{"compound": "α-cristobalite SiO2 (101) with silanol number αOH = 4.9 nm⁻² (single silanols)", "system": "O atom (in C10H24N3O3W; bonded to H and O; accepting 2 H bonds from O, donating an H bond to O) of the adsorbed product of the step O-W(NtBu)2(NMe2)* + O3 → O-W(NtBu)2(NMeCH2-OOOH)* (earlier: W(NtBu)2(NMe2)2 binds at O-H and loses NMe2 as HNMe2), surface concentration Γ = 0.61 nm⁻²", "method": "HSE06 ΔSCF on r2SCAN+rVV10 geometries", "remark": "its lab check passed, but had no case like this; the product may have lower forms; less sure, as electrons probably drifted into a level that the hole pulls down", "O 1s binding energy (referenced to the vacuum level of the adsorbate-free surface, calibrated to one measured line) [eV]": 539.41, "O 1s core-level shift with respect to the substrate line [eV]": 1.46}